Simulation summary

crystal & space group & theory & hole effective mass at 2° from [10−1] [m_0] & mh* (∥ b) [m_0] & hole effective mass at 20° from [101] [m_0] \\
\hline
monoclinic KRbS4Sb2 & C2, no. 5 & r2SCAN+rVV10 & 0.73 & 1.1 & 2.6 \\